{"formula": "rhombohedral PbCd3S3Se", "sg": "R3m, no. 160", "case": "4 GPa", "xc": "HSE", "volume [Å³ per atom]": 26.7}
{"formula": "orthorhombic Zr3Ru2Cu intermetallic", "sg": "Cmmm, no. 65", "xc": "r²SCAN", "theoretical band gap [eV]": 0.00}
{"formula": "monoclinic yttrium indium copper telluride YInCu2Te4", "sg": "P2/m, no. 10", "xc": "HSE", "theoretical smallest direct gap [eV]": 0.585, "median energy of the optical transitions [eV]": 3.635}
{"formula": "tetragonal Sc4Au3Zn intermetallic", "sg": "P4/mmm, no. 123", "xc": "MACE-MPA-0 (machine-learned potential)", "volume [Å³ per atom]": 19.5}